Relaxed structures from a DFT study of Mn on Ga's site at the Ga core of the perfect 60° dislocation in GaAs (F-43m)

They can include metastable forms and reference structures, such as a clean host or a free molecule. Learned potentials proposed many of the starting structures, and made any amorphous part.

The defect in the dipole's cell (As288Ga287Mn, net moment 4.2 μB), relaxed in r2SCAN:
576
Lattice="18.9511 -19.7375 -0.8986 22.6495 19.7375 0.508 0 0 16.0337" pbc="T T T"
As 24.818 -0.434 -0.238
As 22.999 -3.705 -0.001
Ga 18.335 -2.88 -0.008
Ga 25.311 -2.882 0.035
Ga 23.183 -6.168 0.142
As 16.095 -3.753 0.081
As 20.643 -16.86 0.211
Ga 23.023 -16.022 0.206
As 23.191 -13.555 0.237
As 25.613 -10.266 0.232
Ga 20.929 -9.452 0.222
As 20.874 -6.991 0.161
As 27.97 -6.899 0.216
Ga 16.269 -6.194 0.221
As 30.374 -3.429 0.206
Ga 16.114 -16.042 0.268
As 16.274 -13.586 0.328
Ga 25.557 -12.756 0.252
Ga 18.578 -12.743 0.266
As 18.624 -10.287 0.267
Ga 27.96 -9.416 0.274
Ga 30.322 -5.954 0.269
Ga 14.07 -9.482 0.386
As 14.012 -7.06 0.389
Ga 11.645 -3.015 0.413
As 11.137 -0.642 0.384
As 11.786 -10.291 0.513
Ga 32.857 -2.772 0.471
Ga 9.476 -6.369 0.621
As 7.163 -7.05 0.726
As 9.472 -3.986 0.746
As 40.423 -0.437 0.665
As 33.487 -0.339 0.738
Ga 35.889 0.431 0.696
As 36.454 2.857 0.839
Ga 5.172 -2.854 0.877
Ga 1.192 0.441 1.048
Ga 32.141 3.964 1.008
Ga 34.445 7.04 0.962
As 5.708 -0.437 1.074
Ga 8.134 0.335 1.068
As 8.821 2.747 1.138
As 29.906 3.111 1.14
As 32.132 6.354 1.063
Ga 27.562 7.075 1.242
Ga 29.816 10.279 1.165
Ga 11.358 3.457 1.265
As 11.316 6.006 1.251
Ga 13.654 6.926 1.328
As 13.66 9.445 1.278
As 27.523 9.496 1.259
Ga 25.333 13.59 1.341
Ga 25.442 3.748 1.415
As 18.406 6.15 1.409
As 25.31 6.194 1.354
Ga 20.712 6.98 1.404
As 20.671 9.442 1.377
Ga 16.004 10.272 1.35
Ga 22.973 10.282 1.351
As 23.03 12.739 1.381
As 16.068 12.758 1.358
Ga 18.425 13.556 1.397
As 25.506 16.042 1.421
As 14.444 -0.541 1.544
As 16.253 2.834 1.463
As 23.208 2.858 1.503
Ga 18.557 3.684 1.492
As 18.626 16.02 1.46
Ga 20.995 16.862 1.466
As 21.362 -0.44 1.747
As 28.211 -0.339 1.733
Ga 16.676 0.386 1.667
Ga 23.624 0.416 1.726
As 19.513 -3.715 2.02
Ga 21.793 -2.884 1.981
As 26.587 -3.626 2.053
Ga 14.931 -2.926 2.067
Ga 30.217 0.887 2.064
Ga 19.531 -16.025 2.222
Ga 22.039 -12.733 2.241
As 22.093 -10.269 2.229
Ga 24.424 -9.448 2.225
As 17.42 -7.014 2.226
As 24.39 -6.978 2.161
Ga 19.7 -6.171 2.156
Ga 26.707 -6.091 2.183
Mn 28.985 -2.746 2.2
As 17.195 -16.888 2.26
As 19.708 -13.566 2.263
Ga 15.177 -12.736 2.346
As 29.123 -10.309 2.294
Ga 17.483 -9.462 2.276
As 31.481 -6.882 2.314
As 15.199 -10.3 2.375
Ga 12.872 -6.265 2.41
As 12.748 -3.852 2.397
Ga 10.64 -9.523 2.539
Ga 33.856 -6.118 2.457
As 34.013 -3.635 2.506
As 10.615 -7.124 2.598
Ga 36.44 -2.871 2.567
As 36.962 -0.437 2.686
Ga 39.34 0.415 2.677
Ga 6.076 -6.207 2.754
Ga 8.462 -3.091 2.792
Ga 32.53 0.703 2.782
As 6.161 -3.775 2.857
Ga 35.451 3.775 2.862
As 35.536 6.201 2.945
As 2.269 -0.413 3.047
As 33.161 3.062 2.981
As 9.048 -0.725 3.095
Ga 4.647 0.44 3.076
As 5.203 2.867 3.107
Ga 7.652 3.627 3.137
Ga 30.996 7.112 3.089
As 30.965 9.514 3.147
Ga 28.76 3.898 3.162
As 7.762 6.118 3.162
As 28.717 6.308 3.228
Ga 10.141 6.901 3.234
As 12.668 2.708 3.308
As 24.112 9.459 3.349
Ga 12.493 10.332 3.26
Ga 26.394 10.306 3.279
As 26.428 12.743 3.329
Ga 13.145 0.238 3.426
As 26.587 2.928 3.428
Ga 14.989 3.637 3.423
As 14.88 6.122 3.356
As 21.882 6.159 3.413
Ga 17.208 6.965 3.399
Ga 24.16 7.009 3.363
As 17.182 9.442 3.364
Ga 19.509 10.263 3.381
As 19.575 12.729 3.399
Ga 21.901 13.565 3.394
Ga 24.433 16.891 3.44
As 19.765 2.856 3.522
Ga 22.042 3.701 3.493
As 22.101 16.024 3.461
As 17.897 -0.445 3.719
Ga 20.161 0.408 3.711
Ga 27.038 0.508 3.698
As 24.818 -0.435 3.775
As 22.996 -3.707 4.025
Ga 18.335 -2.879 4.002
Ga 25.308 -2.887 3.992
Ga 23.183 -6.17 4.146
As 16.096 -3.753 4.091
As 20.643 -16.859 4.219
Ga 23.023 -16.022 4.215
As 23.191 -13.555 4.244
As 25.614 -10.267 4.238
Ga 20.929 -9.453 4.23
As 20.873 -6.992 4.17
As 27.974 -6.9 4.207
Ga 16.269 -6.195 4.23
As 30.426 -3.466 4.236
Ga 16.114 -16.042 4.276
As 16.274 -13.586 4.336
Ga 25.557 -12.757 4.26
Ga 18.578 -12.743 4.274
As 18.623 -10.287 4.275
Ga 27.961 -9.416 4.276
Ga 30.338 -5.983 4.313
Ga 14.069 -9.484 4.394
As 14.012 -7.06 4.397
Ga 11.645 -3.015 4.421
As 11.137 -0.642 4.393
As 11.785 -10.293 4.521
Ga 32.879 -2.782 4.538
Ga 9.476 -6.369 4.629
As 7.163 -7.05 4.734
As 40.423 -0.436 4.672
As 33.49 -0.338 4.743
Ga 35.892 0.431 4.7
As 9.472 -3.986 4.754
As 36.454 2.857 4.847
Ga 5.172 -2.854 4.885
Ga 32.135 3.96 5.013
Ga 34.443 7.037 4.969
As 5.708 -0.437 5.082
Ga 8.133 0.335 5.076
Ga 1.192 0.442 5.056
As 8.821 2.747 5.146
As 32.13 6.35 5.07
As 29.897 3.107 5.153
Ga 27.563 7.073 5.249
Ga 29.815 10.279 5.173
Ga 11.357 3.457 5.273
As 11.316 6.006 5.258
Ga 13.653 6.926 5.335
As 13.66 9.444 5.285
As 27.523 9.495 5.266
Ga 25.333 13.59 5.349
Ga 25.443 3.749 5.425
As 18.406 6.15 5.417
As 25.311 6.194 5.365
Ga 20.711 6.981 5.413
As 20.67 9.443 5.385
Ga 16.004 10.271 5.359
Ga 22.973 10.282 5.361
As 23.03 12.739 5.39
As 16.069 12.757 5.365
Ga 18.426 13.556 5.407
As 25.506 16.043 5.429
As 16.252 2.834 5.471
As 23.209 2.859 5.514
Ga 18.556 3.684 5.5
As 18.624 16.021 5.466
Ga 20.994 16.862 5.473
As 14.444 -0.541 5.552
Ga 16.676 0.386 5.676
Ga 23.624 0.417 5.734
As 21.363 -0.44 5.758
As 28.275 -0.378 5.758
As 19.512 -3.716 6.033
Ga 21.79 -2.882 5.996
As 26.62 -3.653 6.054
Ga 14.931 -2.926 6.077
Ga 28.995 -2.799 6.12
Ga 30.261 0.891 6.063
Ga 19.532 -16.023 6.23
Ga 22.04 -12.731 6.249
As 22.096 -10.266 6.236
Ga 24.429 -9.447 6.231
As 17.421 -7.014 6.235
As 24.396 -6.972 6.166
Ga 19.701 -6.171 6.166
Ga 26.729 -6.13 6.187
As 17.196 -16.886 6.268
As 19.71 -13.564 6.271
As 29.122 -10.314 6.301
Ga 17.484 -9.461 6.284
As 31.495 -6.91 6.336
Ga 15.179 -12.733 6.354
As 15.2 -10.298 6.384
Ga 12.872 -6.266 6.419
As 12.748 -3.853 6.405
Ga 10.64 -9.524 6.548
Ga 33.867 -6.132 6.472
As 34.047 -3.649 6.533
As 10.614 -7.125 6.606
Ga 36.464 -2.871 6.586
As 36.965 -0.435 6.694
Ga 39.344 0.417 6.685
Ga 6.076 -6.207 6.762
Ga 8.462 -3.091 6.799
Ga 32.563 0.718 6.787
As 6.161 -3.775 6.865
Ga 35.456 3.782 6.869
As 33.166 3.076 6.988
As 35.538 6.206 6.953
As 9.047 -0.725 7.103
As 2.268 -0.413 7.055
Ga 4.646 0.439 7.084
As 5.203 2.866 7.115
Ga 7.652 3.625 7.145
Ga 30.996 7.111 7.097
Ga 28.76 3.9 7.174
As 7.761 6.116 7.17
As 28.716 6.309 7.237
Ga 10.14 6.897 7.242
As 30.965 9.513 7.155
As 12.667 2.707 7.316
Ga 12.497 10.31 7.278
Ga 26.394 10.306 7.287
As 26.428 12.742 7.336
Ga 13.144 0.238 7.434
As 26.598 2.906 7.428
Ga 14.988 3.637 7.431
As 14.879 6.121 7.364
As 21.882 6.158 7.422
Ga 17.207 6.964 7.407
Ga 24.16 7.008 7.373
As 17.182 9.441 7.372
As 24.113 9.458 7.357
Ga 19.51 10.262 7.39
As 19.576 12.728 7.408
Ga 21.902 13.566 7.403
Ga 24.433 16.891 7.448
As 19.765 2.856 7.53
Ga 22.041 3.7 7.502
As 22.1 16.024 7.468
As 17.898 -0.445 7.727
Ga 20.162 0.409 7.721
Ga 27.056 0.483 7.716
As 24.828 -0.437 7.782
As 23.023 -3.706 8.024
Ga 18.334 -2.879 8.013
Ga 25.339 -2.876 8.018
As 16.096 -3.753 8.101
As 20.643 -16.859 8.227
Ga 23.023 -16.022 8.223
As 25.611 -10.27 8.247
Ga 20.931 -9.451 8.238
As 20.878 -6.989 8.178
As 27.965 -6.918 8.223
Ga 16.269 -6.194 8.238
Ga 23.189 -6.17 8.154
As 30.348 -3.443 8.224
Ga 16.117 -16.04 8.284
As 16.276 -13.584 8.345
As 23.19 -13.556 8.253
Ga 25.556 -12.76 8.268
Ga 18.579 -12.742 8.282
As 18.626 -10.285 8.284
Ga 27.96 -9.434 8.287
Ga 30.313 -5.997 8.297
Ga 14.07 -9.483 8.403
As 14.012 -7.06 8.406
Ga 11.644 -3.016 8.429
As 11.137 -0.642 8.4
As 11.785 -10.292 8.529
Ga 32.882 -2.752 8.516
Ga 9.476 -6.369 8.637
As 7.163 -7.051 8.742
As 40.425 -0.436 8.681
Ga 35.905 0.437 8.71
As 9.47 -3.987 8.763
As 33.497 -0.324 8.753
Ga 5.173 -2.854 8.893
As 36.457 2.863 8.855
Ga 32.137 3.963 9.024
Ga 34.443 7.039 8.978
As 5.707 -0.437 9.09
Ga 8.132 0.335 9.084
Ga 1.194 0.442 9.065
As 32.13 6.353 9.079
As 8.82 2.746 9.155
As 29.899 3.11 9.164
Ga 29.815 10.278 9.181
Ga 11.357 3.455 9.282
As 11.315 6.004 9.267
Ga 13.655 6.919 9.348
Ga 27.561 7.073 9.258
As 13.664 9.435 9.3
As 27.522 9.495 9.275
Ga 25.451 3.734 9.429
As 18.405 6.149 9.425
As 25.314 6.183 9.37
Ga 20.711 6.98 9.42
As 20.671 9.442 9.393
Ga 16.008 10.264 9.37
Ga 22.973 10.283 9.368
As 23.031 12.74 9.397
As 16.075 12.751 9.379
Ga 18.431 13.553 9.417
Ga 25.334 13.59 9.357
As 25.507 16.043 9.437
As 16.251 2.833 9.479
As 23.212 2.855 9.52
Ga 18.555 3.684 9.508
As 18.636 16.017 9.482
Ga 21.002 16.862 9.486
As 14.443 -0.541 9.56
Ga 16.674 0.386 9.683
Ga 23.631 0.414 9.747
As 21.368 -0.441 9.764
As 28.275 -0.365 9.787
As 19.523 -3.714 10.037
Ga 21.806 -2.883 10
As 26.612 -3.655 10.08
Ga 14.928 -2.926 10.084
Ga 28.964 -2.778 10.149
Ga 30.267 0.899 10.079
Ga 19.533 -16.023 10.239
As 22.097 -10.266 10.245
Ga 24.429 -9.449 10.241
As 17.423 -7.012 10.243
As 24.395 -6.973 10.178
Ga 19.704 -6.17 10.174
Ga 26.727 -6.135 10.205
As 17.197 -16.885 10.276
As 19.71 -13.564 10.28
Ga 22.041 -12.731 10.258
As 29.121 -10.316 10.313
Ga 17.486 -9.46 10.292
As 31.484 -6.892 10.334
Ga 15.181 -12.732 10.363
As 15.201 -10.297 10.392
Ga 12.871 -6.265 10.427
As 12.745 -3.853 10.414
Ga 33.861 -6.128 10.475
As 34.024 -3.642 10.527
Ga 10.64 -9.523 10.556
As 10.614 -7.124 10.615
Ga 36.456 -2.868 10.587
As 36.966 -0.434 10.704
Ga 39.346 0.417 10.694
Ga 6.076 -6.207 10.771
Ga 8.462 -3.092 10.808
Ga 32.566 0.722 10.803
As 6.16 -3.775 10.873
Ga 35.459 3.783 10.879
As 33.169 3.08 10.998
As 35.54 6.207 10.962
As 9.047 -0.725 11.111
As 2.27 -0.412 11.064
Ga 4.647 0.439 11.093
As 5.203 2.866 11.124
Ga 30.996 7.112 11.107
Ga 7.652 3.625 11.154
Ga 28.76 3.902 11.186
As 7.76 6.116 11.179
As 28.716 6.311 11.245
As 30.965 9.514 11.164
As 12.667 2.707 11.325
Ga 10.141 6.895 11.252
Ga 12.493 10.317 11.28
Ga 26.394 10.306 11.294
As 26.428 12.743 11.345
Ga 13.144 0.238 11.443
As 26.597 2.907 11.441
Ga 14.989 3.634 11.441
As 14.881 6.117 11.374
As 21.882 6.157 11.428
Ga 17.209 6.961 11.417
Ga 24.16 7.007 11.375
As 17.185 9.437 11.382
As 24.113 9.457 11.363
Ga 19.512 10.26 11.398
As 19.58 12.725 11.417
Ga 21.906 13.564 11.412
As 19.765 2.855 11.536
Ga 22.041 3.699 11.508
As 22.108 16.023 11.478
Ga 24.438 16.891 11.457
As 17.897 -0.445 11.732
Ga 20.161 0.408 11.726
As 24.828 -0.436 11.797
Ga 27.056 0.488 11.752
As 23.023 -3.705 12.037
Ga 18.334 -2.88 12.015
As 16.095 -3.753 12.105
Ga 25.339 -2.874 12.051
As 20.643 -16.859 12.236
Ga 23.023 -16.022 12.232
Ga 20.932 -9.45 12.248
As 20.879 -6.989 12.187
As 27.964 -6.916 12.237
Ga 16.269 -6.194 12.246
Ga 23.189 -6.169 12.168
As 30.341 -3.435 12.22
Ga 16.118 -16.04 12.293
As 23.19 -13.556 12.262
Ga 25.556 -12.76 12.277
Ga 18.58 -12.741 12.291
As 18.626 -10.285 12.292
As 25.611 -10.27 12.257
Ga 27.959 -9.432 12.299
Ga 30.31 -5.992 12.308
As 16.276 -13.584 12.353
Ga 14.07 -9.483 12.411
As 14.012 -7.06 12.414
Ga 11.644 -3.016 12.438
As 11.136 -0.642 12.409
As 11.786 -10.292 12.538
Ga 32.88 -2.752 12.525
Ga 9.476 -6.369 12.646
As 40.424 -0.436 12.691
Ga 35.904 0.436 12.721
As 7.163 -7.05 12.751
As 9.47 -3.987 12.772
As 33.497 -0.324 12.765
Ga 5.173 -2.854 12.903
As 36.458 2.862 12.864
Ga 32.137 3.964 13.034
Ga 34.444 7.039 12.987
As 5.708 -0.438 13.099
Ga 8.133 0.334 13.093
Ga 1.193 0.442 13.073
As 32.131 6.354 13.088
As 8.821 2.746 13.164
As 29.9 3.111 13.172
Ga 29.815 10.279 13.19
Ga 11.357 3.455 13.291
As 11.316 6.005 13.277
Ga 27.562 7.076 13.266
As 13.662 9.439 13.303
As 27.522 9.497 13.283
Ga 25.441 3.749 13.432
As 18.407 6.148 13.434
As 25.31 6.193 13.375
Ga 13.654 6.922 13.353
Ga 20.713 6.979 13.428
As 20.672 9.441 13.403
Ga 16.006 10.267 13.375
Ga 22.975 10.28 13.376
As 23.032 12.738 13.407
As 16.073 12.753 13.382
Ga 18.43 13.553 13.422
Ga 25.334 13.59 13.366
As 25.508 16.042 13.447
As 16.253 2.832 13.488
As 23.208 2.856 13.526
Ga 18.557 3.682 13.517
As 18.635 16.018 13.481
Ga 21.002 16.862 13.489
As 14.444 -0.541 13.568
Ga 16.676 0.385 13.691
As 21.36 -0.44 13.769
As 28.266 -0.364 13.815
Ga 23.622 0.414 13.758
As 19.512 -3.716 14.041
Ga 21.79 -2.883 14.004
As 26.618 -3.646 14.104
Ga 14.931 -2.926 14.092
Ga 30.257 0.9 14.096
Ga 19.532 -16.023 14.248
As 24.396 -6.97 14.188
Ga 19.701 -6.171 14.181
Ga 26.728 -6.123 14.221
Ga 28.991 -2.783 14.184
As 17.196 -16.886 14.286
As 19.71 -13.564 14.289
Ga 22.041 -12.731 14.267
As 22.097 -10.265 14.254
As 29.121 -10.312 14.323
Ga 17.485 -9.461 14.301
Ga 24.429 -9.445 14.252
As 17.421 -7.014 14.251
As 31.486 -6.895 14.339
Ga 15.18 -12.733 14.371
As 15.2 -10.297 14.4
Ga 12.872 -6.265 14.435
As 12.747 -3.852 14.422
Ga 33.862 -6.126 14.478
As 34.042 -3.644 14.526
Ga 10.641 -9.523 14.565
As 10.615 -7.124 14.623
Ga 36.46 -2.87 14.589
As 36.965 -0.435 14.715
Ga 39.343 0.417 14.704
Ga 6.076 -6.207 14.779
Ga 8.462 -3.091 14.817
Ga 32.559 0.719 14.815
As 6.161 -3.775 14.883
Ga 35.459 3.782 14.888
As 33.169 3.077 15.006
As 35.539 6.206 14.97
As 9.048 -0.725 15.12
As 2.269 -0.413 15.072
Ga 4.647 0.439 15.101
As 5.203 2.866 15.133
Ga 30.997 7.113 15.116
Ga 7.652 3.626 15.163
Ga 28.76 3.907 15.195
As 7.761 6.116 15.188
As 30.966 9.515 15.172
As 12.668 2.707 15.334
As 28.716 6.315 15.253
Ga 10.14 6.898 15.261
Ga 12.494 10.321 15.284
Ga 26.394 10.306 15.304
As 26.585 2.937 15.44
Ga 14.989 3.636 15.449
As 14.88 6.121 15.382
As 21.882 6.158 15.438
Ga 17.208 6.964 15.424
Ga 24.16 7.008 15.386
As 17.183 9.44 15.389
As 24.113 9.458 15.373
Ga 19.51 10.262 15.406
As 19.576 12.728 15.425
As 26.428 12.742 15.354
Ga 21.903 13.565 15.419
Ga 13.145 0.238 15.451
As 19.766 2.855 15.546
Ga 22.042 3.7 15.517
As 22.102 16.023 15.487
Ga 24.434 16.891 15.465
As 17.897 -0.445 15.743
Ga 20.161 0.407 15.736
Ga 27.031 0.532 15.762
